DFT results

crystal; symmetry; system; functional; substitution energy [eV]
Cr2Ti2WC5; R-3m; V substituting for W, 1 in 4; PET-OMat-S (machine-learned potential); -1.3